First-principles data

r²SCAN gives orthorhombic Ba2IrGa intermetallic [Pnma, no. 62] a net spin moment of 0.00 Bohr magnetons per atom. r²SCAN gives cubic La2CrH6 (lanthanum chromium hydride) [Fm-3m, no. 225] a net spin moment of 0.00 Bohr magnetons per atom. r²SCAN predicts that Ir2AlSi [I4/mmm] (remark: the magnetic order is undecided) has a net spin moment of 0.00 Bohr magnetons per atom. r²SCAN predicts that tetragonal PdPb2 intermetallic [I4/mcm, no. 140] has a net spin moment of 0.00 Bohr magnetons per atom. r²SCAN+rVV10 predicts that orthorhombic NbO2I [Pnma, no. 62] has a net spin moment of 0.00 Bohr magnetons per atom. vdW-DF3-opt2 predicts that trigonal La2PBr2 [P-3m1, no. 164] has a net spin moment of 0.00 Bohr magnetons per atom. r²SCAN predicts that rhombohedral K2Pt7 intermetallic [R-3m, no. 166] has a net spin moment of 0.00 Bohr magnetons per atom. r²SCAN predicts that wurtzite AlN [P6_3mc, no. 186] has a net spin moment of 0.00 Bohr magnetons per atom. r²SCAN+rVV10 gives monoclinic PoOCl2 [P2_1/m, no. 11] a net spin moment of 0.00 Bohr magnetons per atom. r²SCAN predicts that rhombohedral RbGdO2 (rubidium gadolinium oxide) [R-3m, no. 166] has a net spin moment of 0.00 Bohr magnetons per atom. r²SCAN gives cubic PdGa intermetallic [Pm-3m, no. 221] a net spin moment of 0.00 Bohr magnetons per atom. r²SCAN predicts that tetragonal Th2As3Se [P4/nmm, no. 129] has a net spin moment of 0.00 Bohr magnetons per atom.